PBEsol predicts that the (103) surface of Zr5Ag2H8 (I4/mmm) has a work function φ of 3.89 eV.

r²SCAN+rVV10 gives InSiSe3 (R-3) a volume of 25.0 Å³ per atom.